According to GGA-PBEsol, niobium at the zirconium position (site 1 of 2) in ordered Zr0.75Hf0.25O2 (Pmm2) (sublattice concentration 1/6) has a net spin moment of the cell of 0.999 μB.
According to HSE, a (11-20) slab of CdHgZn3S5 (R3m) (t_film = 7.8 Å) has an ionization potential of 6.61 eV.
At the GGA-PBE level, Al4P2AsSb (Pmm2) shows a calculated band gap of 0.59 eV.
At the GGA-PBEsol level, Hg4S2SeTe (Cm) shows a lattice constant a of 14.38 Å, a lattice constant b of 4.314 Å, a lattice constant c of 7.478 Å, a density of 7.801 g/cm³, a mean distance to the nearest neighbour of 2.593 Å and a β of the conventional cell of 99.98 °.